First-principles data

With LDA, we obtain for Cd3PbS2Te2 (#156) (on the lattice of HgCd3S2Te2) a calculated minimum direct energy gap of 0.606 eV.
Calculations on MgS3Zn2 (#119) (+0.75% shear strain between [001] and [110]) with evGW0@r2SCAN yield a calculated minimum direct energy gap of 4.166 eV.
Calculations on AlGa3P4 (#25) (on the lattice of Ga3AlAs4) with HSE06 yield a calculated minimum direct energy gap of 2.065 eV.
Calculations on Ag2I4Te (#87) with v2-sregTM yield a calculated minimum direct energy gap of 1.768 eV.
With PBEsol, we obtain for MgO6P2 (#162) (on the lattice of MgAs2O6) a calculated minimum direct energy gap of 3.812 eV.
With HSE06+D3(BJ), we obtain for Lu2S3 (#62) a calculated minimum direct energy gap of 1.309 eV.
Calculations on Cd2GeP4Si (#82) (at 3 GPa) with HSE06 yield a calculated minimum direct energy gap of 2.003 eV.
With DD-RSH-CAM, we obtain for Al2SSeTe (#8) a calculated minimum direct energy gap of 2.642 eV.
Calculations on AuGaSe2 (#122) (on the lattice of AgGaSe2) with HSE06 yield a calculated minimum direct energy gap of 0.219 eV.
Calculations on alpha-B (#166) with HISS yield a calculated minimum direct energy gap of 2.673 eV. Measurements on B (amorphous) find a smallest direct gap of 1.38 eV (film, from spectral dependence of imaginary permittivity, optical constants).
With r2SCAN, we obtain for Cs3Na3P2 (R-3m) a calculated minimum direct energy gap of 0.884 eV.
With HSE06, we obtain for Al3As5Ga2 (#119) a calculated minimum direct energy gap of 1.990 eV.